Simulation summary

At the r²SCAN+rVV10 level, DySb3Se4S2 (P21/m) shows a heat of formation of -0.8 eV atom⁻¹.
At the DFT (r2SCAN) level, CaNSr (R3m) shows a heat of formation of -0.8 eV atom⁻¹.
According to r²SCAN+rVV10, K$_{2}$N$_{4}$O$_{3}$ (Pca2$_{1}$) has a heat of formation of -0.7 eV atom⁻¹.
At the r²SCAN+rVV10 level, Li2ScZrSb8O15N (C2) shows a heat of formation of -1.9 eV atom⁻¹.
At the r²SCAN+rVV10 level, CdGeNa$_{2}$Se$_{4}$ (I$\bar{4}$) shows a heat of formation of -0.8 eV atom⁻¹.
According to DFT (r2SCAN), AsB$_{3}$CaCu (I4/mmm) has a heat of formation of -0.5 eV atom⁻¹.
According to DFT (r2SCAN), B$_{2}$BaIrOs (Fdd2) has a heat of formation of -0.4 eV atom⁻¹.
At the DFT (r2SCAN) level, As$_{2}$Mg$_{4}$Se$_{3}$Sn (I$\bar{4}$m2) shows a heat of formation of -1.0 eV atom⁻¹.
According to DFT (r2SCAN), NbReTe (F$\bar{4}$3m) has a heat of formation of 0.0 eV atom⁻¹.
According to DFT (r2SCAN), B$_{2}$Cu$_{2}$Pt$_{4}$S$_{10}$Si (P222$_{1}$) has a heat of formation of -0.5 eV atom⁻¹.
At the DFT (r2SCAN) level, AlCoScSi (Cmc2$_{1}$) shows a heat of formation of -0.7 eV atom⁻¹.
According to DFT (r2SCAN), InO (indium(II) oxide) (Pnnm) has a heat of formation of -1.4 eV atom⁻¹.
According to DFT (r2SCAN), Zn3BeAl8O16 (P-4m2) has a heat of formation of -3.0 eV atom⁻¹.
According to DFT (r2SCAN), CdGeI$_{2}$Sb$_{2}$Te$_{4}$ (P$\bar{3}$m1) has a heat of formation of -0.3 eV atom⁻¹.
According to DFT (r2SCAN), CdAl2S4 (Cmcm) has a heat of formation of -1.1 eV atom⁻¹.
At the r²SCANh level, Cu$_{6}$S$_{9}$Si$_{2}$Ti (Imm2) shows a heat of formation of -0.7 eV atom⁻¹.
At the DFT (r2SCAN) level, rock-salt zirconium monosulfide (Fm$\bar{3}$m) shows a heat of formation of -1.6 eV atom⁻¹.
According to DFT (r2SCAN), Be$_{3}$CuGaO$_{5}$ (R3m) has a heat of formation of -2.3 eV atom⁻¹.
According to DFT (r2SCAN), Y2HfO5 (Cmcm) has a heat of formation of -3.8 eV atom⁻¹.
At the DFT (r2SCAN) level, AlCu$_{2}$GaSe$_{4}$ (I$\bar{4}$2m) shows a heat of formation of -0.7 eV atom⁻¹.
According to r²SCANh, SrC2N4H2 (C2/c) has a heat of formation of -0.5 eV atom⁻¹.
According to DFT (r2SCAN), beta-tellurium(IV) oxide has a heat of formation of -1.0 eV atom⁻¹. Measurements on it find a formation enthalpy of -77.1 kcal/mol (tellurite).
According to r²SCANh, La$_{4}$O$_{24}$Pb$_{4}$Ti$_{7}$ (R3) has a heat of formation of -3.0 eV atom⁻¹.
At the DFT (r2SCAN) level, AuIn$_{4}$La (Cmcm) shows a heat of formation of -0.5 eV atom⁻¹.